Compound	Symmetry	Method	Result
monoclinic Hf2V3Si4	P21/c, #14	DFT-r2SCAN	average QTAIM atomic volume of Hf 13.7 Å^3; average QTAIM atomic volume of V 10.7 Å^3; average QTAIM atomic volume of Si 17.9 Å^3
cubic copper(I) sulfide	Pn-3m, #224	DFT-r2SCAN	average QTAIM atomic volume of Cu 18.3 Å^3; average QTAIM atomic volume of S 22.5 Å^3
cubic Fr2Pb2S3	I213, #199	r2SCAN+rVV10	average QTAIM atomic volume of Fr 45.1 Å^3; average QTAIM atomic volume of Pb 37.7 Å^3; average QTAIM atomic volume of S 36.1 Å^3
rhombohedral Zn5Se4S	R3m, #160	DFT-r2SCAN	average QTAIM atomic volume of Zn 14.3 Å^3; average QTAIM atomic volume of Se 30.4 Å^3; average QTAIM atomic volume of S 27.7 Å^3
ScZrNiRu	F-43m	DFT-r2SCAN	average QTAIM atomic volume of Sc 10.3 Å^3; average QTAIM atomic volume of Zr 13.9 Å^3; average QTAIM atomic volume of Ni 17.7 Å^3; average QTAIM atomic volume of Ru 24.0 Å^3
rhombohedral Zr2Mn3Ga	R-3m, #166	DFT-r2SCAN	average QTAIM atomic volume of Zr 16.5 Å^3; average QTAIM atomic volume of Mn 16.4 Å^3; average QTAIM atomic volume of Ga 18.6 Å^3
monoclinic Cu2NpBr6	P21/c, #14	r2SCAN+U+rVV10	average QTAIM atomic volume of Cu 15.2 Å^3; average QTAIM atomic volume of Np 19.3 Å^3; average QTAIM atomic volume of Br 35.0 Å^3
monoclinic C8H5FeNO2S	P21/m, #11	r2SCAN+rVV10	average QTAIM atomic volume of N 17.1 Å^3; average QTAIM atomic volume of H 5.9 Å^3; average QTAIM atomic volume of Fe 8.9 Å^3; average QTAIM atomic volume of C 10.3 Å^3; average QTAIM atomic volume of O 19.5 Å^3; average QTAIM atomic volume of S 32.8 Å^3
rhombohedral CaAu4Ga2Sn	R-3m, #166	DFT-r2SCAN	average QTAIM atomic volume of Ca 14.0 Å^3; average QTAIM atomic volume of Au 25.2 Å^3; average QTAIM atomic volume of Ga 15.4 Å^3; average QTAIM atomic volume of Sn 20.4 Å^3
tetragonal LaY2Ni	P4/mmm, #123	DFT-r2SCAN	average QTAIM atomic volume of La 39.1 Å^3; average QTAIM atomic volume of Y 21.1 Å^3; average QTAIM atomic volume of Ni 27.6 Å^3
orthorhombic TiNi2Pt	Cmcm, #63	DFT-r2SCAN	average QTAIM atomic volume of Ti 8.8 Å^3; average QTAIM atomic volume of Ni 11.6 Å^3; average QTAIM atomic volume of Pt 18.6 Å^3
orthorhombic Y2CoPt	Pmc21, #26	DFT-r2SCAN	average QTAIM atomic volume of Y 16.5 Å^3; average QTAIM atomic volume of Co 23.6 Å^3; average QTAIM atomic volume of Pt 30.6 Å^3
Tl3RhPa2Se6	C2/m	r2SCAN+rVV10	average QTAIM atomic volume of Tl 27.5 Å^3; average QTAIM atomic volume of Rh 18.6 Å^3; average QTAIM atomic volume of Pa 19.7 Å^3; average QTAIM atomic volume of Se 27.3 Å^3
tetragonal Ti4CuGe3	I4/mcm, #140	DFT-r2SCAN	average QTAIM atomic volume of Ti 11.5 Å^3; average QTAIM atomic volume of Cu 13.5 Å^3; average QTAIM atomic volume of Ge 20.9 Å^3
tetragonal Ba2Ag5Ge3	P-4m2, #115	DFT-r2SCAN	average QTAIM atomic volume of Ba 27.0 Å^3; average QTAIM atomic volume of Ag 23.4 Å^3; average QTAIM atomic volume of Ge 23.1 Å^3
orthorhombic Y12Ni5Bi	Immm, #71	DFT-r2SCAN	average QTAIM atomic volume of Y 22.0 Å^3; average QTAIM atomic volume of Ni 28.6 Å^3; average QTAIM atomic volume of Bi 47.5 Å^3
cubic AgCo2Se4	Fd-3m, #227	DFT-r2SCAN	average QTAIM atomic volume of Ag 21.7 Å^3; average QTAIM atomic volume of Co 10.6 Å^3; average QTAIM atomic volume of Se 22.7 Å^3
tetragonal HfZnGe	P4/nmm, #129	DFT-r2SCAN	average QTAIM atomic volume of Hf 15.4 Å^3; average QTAIM atomic volume of Zn 13.9 Å^3; average QTAIM atomic volume of Ge 21.1 Å^3
Ti2Nb3Cu2	C2/m	DFT-r2SCAN	average QTAIM atomic volume of Ti 11.9 Å^3; average QTAIM atomic volume of Nb 18.4 Å^3; average QTAIM atomic volume of Cu 16.3 Å^3
cubic Fr2NaMoCl6	Fm-3m, #225	r2SCAN+U+rVV10	average QTAIM atomic volume of Fr 39.7 Å^3; average QTAIM atomic volume of Na 8.9 Å^3; average QTAIM atomic volume of Mo 14.0 Å^3; average QTAIM atomic volume of Cl 30.5 Å^3
OsOF5	Pna21	r2SCAN+rVV10	average QTAIM atomic volume of Os 9.0 Å^3; average QTAIM atomic volume of O 14.1 Å^3; average QTAIM atomic volume of F 13.6 Å^3
orthorhombic ZrCo6Zn6	Immm, #71	DFT-r2SCAN	average QTAIM atomic volume of Zr 14.4 Å^3; average QTAIM atomic volume of Co 12.6 Å^3; average QTAIM atomic volume of Zn 13.4 Å^3
monoclinic C6H6O4	P21/m, #11	r2SCAN+rVV10	average QTAIM atomic volume of C 7.3 Å^3; average QTAIM atomic volume of H 6.0 Å^3; average QTAIM atomic volume of O 15.5 Å^3
monoclinic Sr3Ca2Rh2	C2/m, #12	DFT-r2SCAN	average QTAIM atomic volume of Sr 26.5 Å^3; average QTAIM atomic volume of Ca 21.9 Å^3; average QTAIM atomic volume of Rh 51.3 Å^3
tetragonal Y2NiIr4Ge3	P-4m2, #115	DFT-r2SCAN	average QTAIM atomic volume of Y 14.8 Å^3; average QTAIM atomic volume of Ni 12.6 Å^3; average QTAIM atomic volume of Ir 22.0 Å^3; average QTAIM atomic volume of Ge 14.2 Å^3
MgRhCuGa	F-43m	DFT-r2SCAN	average QTAIM atomic volume of Mg 5.1 Å^3; average QTAIM atomic volume of Rh 21.5 Å^3; average QTAIM atomic volume of Cu 14.8 Å^3; average QTAIM atomic volume of Ga 14.1 Å^3
monoclinic Y3TiO5(OH)3	P21/m, #11	DFT-r2SCAN	average QTAIM atomic volume of Y 12.3 Å^3; average QTAIM atomic volume of Ti 7.5 Å^3; average QTAIM atomic volume of O 14.1 Å^3; average QTAIM atomic volume of H 2.1 Å^3
orthorhombic Ag2NiF4	Pbam, #55	r2SCAN+U	average QTAIM atomic volume of Ag 17.5 Å^3; average QTAIM atomic volume of Ni 8.7 Å^3; average QTAIM atomic volume of F 11.6 Å^3
tetragonal Ca4PbPo5	I4/mmm, #139	r2SCAN+rVV10	average QTAIM atomic volume of Ca 15.5 Å^3; average QTAIM atomic volume of Pb 28.2 Å^3; average QTAIM atomic volume of Po 51.7 Å^3
monoclinic K2SrCaF6	P21/c, #14	DFT-r2SCAN	average QTAIM atomic volume of K 20.0 Å^3; average QTAIM atomic volume of Sr 16.9 Å^3; average QTAIM atomic volume of Ca 11.6 Å^3; average QTAIM atomic volume of F 18.1 Å^3
tetragonal Ni12Sn3Sb	P4/mmm, #123	DFT-r2SCAN	average QTAIM atomic volume of Ni 11.7 Å^3; average QTAIM atomic volume of Sn 14.8 Å^3; average QTAIM atomic volume of Sb 16.0 Å^3
orthorhombic CeNp3O8	Cmmm, #65	r2SCAN+U	average QTAIM atomic volume of Ce 15.0 Å^3; average QTAIM atomic volume of Np 15.5 Å^3; average QTAIM atomic volume of O 12.4 Å^3